DFT results

We ran r2SCAN+U on trigonal PaNbMoO6 (P-31c) and found that its sizes of spin moments (with spin-orbit coupling, Pa) is 0.14 μB, its sizes of spin moments (with spin-orbit coupling, Nb) is 0.34 μB and its sizes of spin moments (with spin-orbit coupling, Mo) is 1.82 μB.
When tetragonal LuCmV2O8 (I-4m2) is calculated with DFT-r2SCAN, the sizes of spin moments (with spin-orbit coupling, Cm) is 6.20 μB and the net spin moment (with spin-orbit coupling) is 6.83 μB per formula unit.
We ran r2SCAN+U on monoclinic SrLaMnSbO6 (Pc) and found that its sizes of spin moments (with spin-orbit coupling, Mn) is 4.21 μB.
We ran DFT-r2SCAN on tetragonal MgRuTaO6 (P42nm) and found that its sizes of spin moments (with spin-orbit coupling, Ru) is 1.54 μB.
We ran r2SCAN+rVV10 on tetragonal UP2Se6 (P42/m) and found that its sizes of spin moments (with spin-orbit coupling, U) is 1.88 μB and its net spin moment (with spin-orbit coupling) is 1.88 μB per formula unit.
We ran DFT-r2SCAN on Eu2AuGe3 (Fmmm) and found that its sizes of spin moments (with spin-orbit coupling, Eu) is 6.78 μB and its net spin moment (with spin-orbit coupling) is 13.93 μB per formula unit.
When Ta2Fe (I4/mmm) is calculated with DFT-r2SCAN, the sizes of spin moments (with spin-orbit coupling, Ta) is 0.25 μB, the sizes of spin moments (with spin-orbit coupling, Fe) is 1.80 μB and the net spin moment (with spin-orbit coupling) is 0.85 μB per formula unit.
We ran DFT-r2SCAN on V6SnGe (Amm2) and found that its sizes of spin moments (with spin-orbit coupling, V) is 0.82 μB and its net spin moment (with spin-orbit coupling) is 2.03 μB per formula unit.
We ran DFT-r2SCAN on CaCrOTe2 (C2/m) and found that its sizes of spin moments (with spin-orbit coupling, Te) is 0.17 μB.
We ran r2SCAN+rVV10 on Ba2Cu2NpSe5 (C2/m) and found that its sizes of spin moments (with spin-orbit coupling, Np) is 2.96 μB.
When monoclinic Np2VCl8 (C2/m) is calculated with r2SCAN+U+rVV10, the sizes of spin moments (with spin-orbit coupling, Np) is 3.53 μB, the sizes of spin moments (with spin-orbit coupling, V) is 2.49 μB and the net spin moment (with spin-orbit coupling) is 4.76 μB per formula unit.
We ran DFT-r2SCAN on monoclinic KCm2F8 (C2/m) and found that its sizes of spin moments (with spin-orbit coupling, Cm) is 5.82 μB and its net spin moment (with spin-orbit coupling) is 12.63 μB per formula unit.